Calculated properties

Q: What does HSE06 on r2SCAN+rVV10 geometries give for a t-ZrO₂ (001) slab in vacuum (P42/nmc, 5 cation layers) (indexed with a = 3.6 Å, b = 3.6 Å, c = 5.2 Å, no adsorbates) (remark: not checked against measurements)?
A: The surface energy per unit area (mean of both faces) is 1.27 J m-2, the relative energy ΔE referenced to monoclinic P21/c bulk is 504.2 meV per cation, the bulk energy difference ΔE, parent phase minus monoclinic (P21/c) phase is 95.3 meV per cation and the absolute electrostatic potential energy difference between the vacuum regions on either side of the slab is 0.01 eV.

Q: What does LDA on r2SCAN+rVV10 geometries give for a slab model of the antipolar orthorhombic Pbca HfO₂ (100) surface (free-standing, 5 cation layers) (indexed with a = 10.0 Å, b = 5.2 Å, c = 5.0 Å, no adsorbates) (remark: not checked against measurements)?
A: The surface energy per unit area (mean of both faces) is 2.32 J m-2, the relative energy ΔE referenced to monoclinic P21/c bulk is 789.0 meV per cation, the bulk energy difference ΔE, parent phase minus monoclinic (P21/c) phase is 28.9 meV per cation and the absolute electrostatic potential energy difference between the vacuum regions on either side of the slab is 0.20 eV.

Q: What does LDA on r2SCAN+rVV10 geometries give for a slab model of the antipolar orthorhombic Pbca Hf₀.₅Zr₀.₅O₂ (211) surface (free-standing, 5 cation layers) (cations ordered in alternating Hf and Zr planes, 8 H₂O added to each face of the 90 Å² surface cell, Miller indices for a 10.0 × 5.2 × 5.1 Å cell) (remark: the same calculation in r2SCAN+rVV10 missed its lab check)?
A: The surface energy per unit area (mean of both faces, relative to the crystal and free H2O at 0 K) is -0.68 J m-2 and the mean H₂O uptake energy per molecule, relative to the adsorbate-free film (negative if downhill) is -1.529 eV.

Q: What does HSE06 on r2SCAN+rVV10 geometries give for a free-standing (0001) film of 6 cation layers cut from layered hexagonal (P63/mmc) AlN (indexed with a = 3.3 Å, b = 3.3 Å, c = 4.1 Å, no adsorbates) (remark: not checked against measurements)?
A: The surface energy per unit area (mean of both faces) is 0.89 J m-2, the excess energy over wurtzite bulk (P63mc) is 400.1 meV per cation, the energy of the crystal that it was cut from relative to the bulk wurtzite (P63mc) phase is 227.8 meV per cation and the absolute electrostatic potential energy difference between the vacuum regions on either side of the slab is 0.00 eV.